First-principles data

According to LDA, 2H-SnS2 (P-3m1) has a calculated band gap of 1.07 eV. In the lab, SnS2 (P-3m1) shows a band gap of 2.28 eV (single crystal, 300 K, indirect, XPS and IPES).
According to GGA-PBEsol, zinc blende MgSe(110) (slab thickness = 8.4 Å) has a calculated band gap of 2.78 eV. In the lab, bulk MgSe (zinc blende, F-43m) shows a band gap of 4.05 eV (300 K).
At the PBE0@PBE level, the (010) surface of In2AlP2Sb (Imm2) (8.5 Å film) shows an ionization energy of 5.35 eV.
At the GGA-PBEsol level, delta-HfN(001) (slab thickness = 18.2 Å) (remark: doubtful: it includes the strain energy of another functional's geometry) shows a surface energy of 1.77 J/m².
According to GGA-PBE, the point defect Se_{i}^0 in rhombohedral CdSnSeTe (R3m, #160) (28-site supercell) has a largest shift of a host atom of 1.850 Å.
According to GGA-PBEsol, the point defect Sb_{Ga}^0 in trigonal GaAl2As2Sb (P3m1, #156) (24-atom supercell, elemental reference states) (remark: doubtful) has a formation energy of 1.85 eV.
According to SCAN, Mo(001) (slab thickness = 11.0 Å) (remark: doubtful: it includes the strain energy of another functional's geometry) has a surface energy of 3.57 J/m². In experiments on Mo (bcc, Im-3m), the mean surface energy is 2.2 J/m².
At the HSE03 level, the (010) surface of In2GaAs2Sb (Imm2) (6.5 Å film) shows an electron affinity of 4.06 eV.
At the PET-OMat-S (machine-learned potential) level, monoclinic ScNi6C2TeS (Pm, #6) shows a formation energy of -0.10 eV per atom.
At the rev-vdW-DF2 level, a sheet of InSb3Se3S3 (remark: doubtful) shows an electron affinity of 4.57 eV.
At the PET-OMat-S (machine-learned potential) level, monoclinic ordered Hf0.5Ti0.5Si2 (P2/c, #13) (remark: without LO-TO splitting) shows a highest zone-center phonon of 388 cm⁻¹.
According to GGA-PBEsol, the point defect Si_{As} in cubic ordered AlAs0.5Sb0.5 (F-43m, #216) (25% Si substitution) has a lattice constant a of 11.84 Å, a mean distance from the doped site to its 4 nearest neighbours of 2.446 Å and a change in volume per atom of -0.355 %.
According to SevenNet-l3i5 (machine-learned potential), cubic Mg4SnPbO8 (F-43m, #216) has a formation energy of -2.06 eV per atom.
According to SevenNet-0 (machine-learned potential), rhombohedral ordered SnS0.4Se0.6 (R-3m, #166) has a formation energy of -0.43 eV per atom.
According to r2SCAN+D3(BJ), the point defect V_{Ga}^0 (site 1 of 4) in trigonal InGa2Se3 (P3m1, #156) (36-site supercell) (remark: doubtful) has a net spin moment of the cell of 0.004 μB and a largest spin moment on one atom of 0.000 μB.
According to PET-MAD-S 1.6 (machine-learned potential), the point defect V_{N}^0 (next to 2 Hf and 4 Zr) in tetragonal ordered Hf0.5Zr0.5N (P4/mmm, #123) (32-atom supercell, elemental reference states) has a formation energy of 3.13 eV.